the gas-phase ion-pair formation e⁻ + GeCl3(NCO) → GeCl3⁺ + NCO⁻ + e⁻; ωB97M-V//ωB97X-D3(BJ) (remark: not checked against measurements); thermochemical threshold energy at 0 K: 8.85 eV
gas-phase PH$_{3}$⁺ formation via e⁻ + BH$_{3}$(PH$_{3}$) → BH$_{3}$ + PH$_{3}$⁺ + 2e⁻; CCSD(T)//ωB97X-D3(BJ) (remark: not checked against measurements); thermochemical threshold energy at 0 K: 10.71 eV
CH$_{3}$⁻ formation by electron attachment to gas-phase CH$_{3}$Br with loss of a neutral bromine atom; B2GP-PLYP-D3(BJ)//ωB97X-D3(BJ) (remark: not checked against measurements); thermochemical threshold energy at 0 K: 2.89 eV
gas-phase dissociative electron attachment e⁻ + HfCp(NH2)2 → HfCp(NH2) + NH2⁻; r²SCAN-D4//ωB97X-D3(BJ) (remark: not checked against measurements); thermochemical threshold energy at 0 K: 3.91 eV